First-principles data

Within r²SCAN, a freestanding 1.1 nm (100) film of molybdenum (Mo) (Im3̄m) (7-atomic-layer slab, ordered H adsorption on the top side at a coverage of 10.1 × 10¹⁴ atoms/cm²) is found to have a relaxed interlayer distance between layers 1 and 2 from the top of 1.495 angstrom, a relaxed interlayer distance between layers 2 and 3 from the top of 1.569 angstrom and a relaxed interlayer distance between layers 3 and 4 from the top of 1.572 angstrom.
Within r²SCAN, a freestanding 0.45 nm (100) film of ruthenium monoaluminide (RuAl) (Pm3̄m) (3 atomic planes thick, aluminum outermost on each side) (remark: magnetic here, unlike the bulk, perhaps spuriously) is found to have a relaxed interlayer distance between layers 1 and 2 from the top of 1.379 angstrom and a relaxed interlayer distance between layers 2 and 3 from the top of 1.379 angstrom.
A free-standing 1.18 nm thick (100) film of Pt (Fm-3m) (6 atomic layers) was studied in GGA-PBEsol, where its relaxed interlayer distance between layers 1 and 2 from the top equals 1.905 angstrom, its relaxed interlayer distance between layers 2 and 3 from the top equals 1.949 angstrom and its relaxed interlayer distance between layers 3 and 4 from the top equals 1.958 angstrom.
A free-standing 0.7 nm thick (110) film of Ta (Im-3m) (3 atomic layers, with 6.5 N atoms/nm² adsorbed in an ordered layer on the top face) was studied in r²SCAN, where its relaxed interlayer distance between layers 1 and 2 from the top equals 2.358 angstrom and its relaxed interlayer distance between layers 2 and 3 from the top equals 2.229 angstrom.
Within r²SCAN, a freestanding 0.71 nm (100) film of cobalt disilicide (CoSi₂) (Fm3̄m) (5 atomic planes, Si termination on each side, ordered F adsorption on the top surface at 7.1 atoms nm⁻²) is found to have a relaxed interlayer distance between layers 1 and 2 from the top of 1.253 angstrom, a relaxed interlayer distance between layers 2 and 3 from the top of 1.360 angstrom and a relaxed interlayer distance between layers 3 and 4 from the top of 1.317 angstrom.
A freestanding 1.13 nm (110) film of moly disilicide (MoSi₂) (I4/mmm) (5-atomic-layer slab, ordered H adsorption on the top side at a coverage of 5.6 × 10¹⁴ atoms/cm²) was studied in r²SCAN, where its relaxed interlayer distance between layers 1 and 2 from the top equals 2.254 angstrom, its relaxed interlayer distance between layers 2 and 3 from the top equals 2.271 angstrom and its relaxed interlayer distance between layers 3 and 4 from the top equals 2.269 angstrom.
A freestanding 0.64 nm (100) film of titanium mononitride (TiN) (Fm3̄m) (3-atomic-layer slab, ordered O adsorption on the top side at a coverage of 5.6 × 10¹⁴ atoms/cm²) was studied in r²SCAN (remark: partly reconstructed from the ideal cut), where its relaxed interlayer distance between layers 1 and 2 from the top equals 2.247 angstrom and its relaxed interlayer distance between layers 2 and 3 from the top equals 2.094 angstrom.
Within r²SCAN, a free-standing 1.06 nm thick (110) film of IrAl (Pm-3m) (5 atomic layers, with 7.9 N atoms/nm² adsorbed in an ordered layer on the top face) (remark: the adsorbed layer is unstable against desorbing as molecules) is found to have a relaxed interlayer distance between layers 1 and 2 from the top of 2.266 angstrom, a relaxed interlayer distance between layers 2 and 3 from the top of 2.089 angstrom and a relaxed interlayer distance between layers 3 and 4 from the top of 2.117 angstrom.